- MoW2N6 (C222), at 1.5 GPa: r²SCAN cell parameter a 5.778 angstrom, b 9.982 angstrom, cell length c 6.363 angstrom, crystallographic density Dx 4.956 g/cm3, mean NN distance 1.833 angstrom, minimum distance from Mo to its nearest neighbors 1.830 angstrom
- Zr₂NbCN (C2, no. 5): r2SCAN+SOC density of electronic states g(E) within roughly 0.2 eV on either side of the Fermi level 0.344 states/eV per atom
- KInC₂O₆ (R-3, no. 148): HISS V/N 13.1 Å3/atom
- tetragonal zircon bismuth vanadate (I4₁/amd, no. 141), biaxially strained by -1.6% in the (001) plane: HISS calculated energy gap 4.04 eV
- InAlBAs3 (Cm): r²SCAN cell parameter a 12.95 angstrom, b 3.846 angstrom, cell length c 5.631 angstrom, crystallographic density Dx 4.959 g/cm3, mean NN distance 2.251 angstrom, ∠(a, c) of the conventional cell 115.7 degrees
- Sc₂Ge (P6₃/mmc, no. 194): r²SCAN wavenumber of the lowest-lying optical phonon at the Brillouin zone centre (negative if imaginary) 119.7 cm^-1
- Ti₂Mo₂S₅Se₃ (P3m1, no. 156), applied [11-20]–[1-100] shear of +3.38%: r²SCAN density of electronic states g(E) within roughly 0.4 eV on either side of the Fermi level 0.231 states/eV per atom
- Ca₂PH (P-3m1, no. 164): HSE06 wavenumber of the lowest-lying optical phonon at the Brillouin zone centre (negative if imaginary) -472.3 cm^-1